Calculated properties

Formula & Space group & Case & Theory & Remark & Result \\
\hline
VMg$_2$Br$_6$ & C2/m & - & r2SCAN & doubtful: differences from other cells or methods may come from unequal k-meshes, smearings or other settings & hole effective mass m$_h$* harmonically averaged over directions 3.775 mₑ \\
Mo$_5$W$_2$C$_7$ & P$\bar{6}$m2 & - & r2SCAN+SOC & - & density of states N(E) averaged over approximately E$_F$ ± 0.4 eV 0.197 states/eV per atom \\
CdBa$_2$Se$_2$F$_2$ & P$\bar{4}$m2 & O$_{\mathrm{F}}$ (site 1 of 2), substituted fraction x = 1/8 & PBEsol & - & energy of substitution 3.2 eV \\
In6P2AsSb3 & Pmm2 & neutral In vacancy (site 2 of 6), 24-atom cell, from the pure elements & HSE06 & doubtful: it includes the strain energy of another functional's geometry & E$_{form}$ 3.2 eV \\
Ba2TlNbO6 & I4/m & Mg substituting for Tl, 1 in 4 & r2SCAN & - & net spin magnetisation per cell 0.956 Bohr magnetons; maximum site-projected spin moment 0.094 Bohr magnetons \\
TaNbMoP3 & Cm & (010) surface, 8.2 Å film & r2SCAN+SOC & - & work function φ 4.2 eV \\
SrCa2In2As4 & C2/m & - & HSE06 & - & average bond length from Sr to its 5 closest atoms 3.174 Å; average bond length from Ca to its 5 closest atoms 3.014 Å \\
Ag3SF2 & Immm & (010) surface, 7.3 Å film & PBEsol & - & surface formation energy 0.4 J/m² \\
Mg5Zn & P4/mmm & (110) surface, 11.2 Å film & HSE06 & doubtful: it includes the strain energy of another functional's geometry & surface formation energy 0.7 J/m² \\
Sr8In2P & P-1 & neutral Sr vacancy (8-fold site), 33-atom cell & r2SCAN & - & maximum atomic displacement in the host lattice 0.681 Å \\
AlAg$_6$(11$\bar{2}$0) slab & R$\bar{3}$ & 11.3 Å thick layer & PBEsol & - & work function φ 4.3 eV \\
Ge$_3$Sb$_2$SeTe$_5$ & P1 & Bi$_{\mathrm{Ge}}$ (site 2 of 3), substituted fraction x = 1/9 & LDA & doubtful: it includes the strain energy of another functional's geometry & energy of substitution 0.0 eV \\